We ran GGA-PBE on Ti2CSi (Pmmn) (on the lattice of Zr2CSi) and found that its density of states within about 0.2 eV of the Fermi energy is 0.526 states/eV per atom.
We ran LDA on ordered Si0.5Ge0.5 (I-4m2) and found that its E_f is 0.24 eV atom⁻¹.
We ran LAK on InGaAlAs3 (P63mc) (remark: doubtful: it includes the strain energy of another functional's geometry) and found that its E_f is -0.45 eV atom⁻¹.
We ran r²SCAN on Mg2GeO4 (P-3m1) (+1% biaxial strain in the (0001) plane) and found that its me* is 0.39 mₑ.
We ran SevenNet-0 (machine-learned potential) on Al1 O3 Y1 (P3m1) (remark: without LO-TO splitting) and found that its maximum zone-center phonon frequency (no LO-TO splitting) is 777 cm^-1.
We ran GGA-PBE on Ga2 In1 O6 Sc1 (P-3m1) and found that its K0 is 173 GPa.
When SiC (P3m1) is measured, a = 3.08, c = 47.85 Å (19H). When SiC (6H, P63mc) is measured, the density is 3.211 g/cm³ (293 K). When 19H-SiC (P3m1) is calculated with r²SCAN, the lattice parameter along the a axis is 3.077 Å, the c lattice constant is 47.87 Å, the density is 3.223 g/cc, the average nearest-neighbour interatomic distance is 1.884 Å and the min. NN distance for Si is 1.883 Å.
We ran r²SCAN on Li4Cr3NiO8 (C2/m) and found that its magnetic moment per atom is 0.62 Bohr magnetons per atom.